{"compound": "GeI3", "space_group": "R-3", "system": "at 2 GPa", "method": "HSE06+D3", "computed E_g (direct) [eV]": 2.743}
{"compound": "SbAlPAs", "space_group": "Cm", "method": "DFT (r2SCAN)", "volume [A^3/atom]": 24.3}
{"compound": "Sc₄SbTe₄", "space_group": "C2/m", "system": "under uniaxial strain of -1% in the [001] direction", "method": "hybrid DFT (HSE06)", "computed band-gap energy [eV]": 0.00}
{"compound": "Zr₄C₂NO", "space_group": "P1̄", "method": "BEEF-vdW", "electronic density of states near the Fermi level (within about 0.4 eV) [states/eV per atom]": 0.282}
{"compound": "Li₂ReI₆", "space_group": "P3̄1m", "method": "DFT (r2SCAN)", "remark": "not the ground state", "harmonic average of the effective mass of holes over crystal directions [m0]": 1.201, "maximum atom-resolved spin moment [Bohr magnetons]": 2.312}
{"compound": "TiPd₂", "space_group": "I4/mmm", "system": "under uniaxial strain of -1.5% in the [100] direction", "method": "hybrid DFT (HSE06)", "computed band-gap energy [eV]": 0.00}
{"compound": "LiAg2TaSe4", "space_group": "I-4", "system": "-4.5% uniaxial strain along [100]", "method": "hybrid DFT (HSE06)", "c lattice constant [Å]": 11.90, "volumetric mass density [g/cm³]": 5.714, "average nearest-neighbour interatomic distance [Å]": 2.488, "min. Li–1NN distance [Å]": 2.553, "maximum first-shell bond length around lithium [Å]": 2.560, "mean ε_trans [%]": 1.844}
{"compound": "TaRh", "space_group": "Pmma", "method": "DFT (r2SCAN)", "volumetric mass density [g/cm³]": 15.08, "average nearest-neighbour interatomic distance [Å]": 2.746, "lattice constant a [Å]": 13.70, "unit cell dimension b [Å]": 2.848, "c lattice constant [Å]": 4.807, "average distance from the Rh site to its 12 nearest neighbors [Å]": 2.807}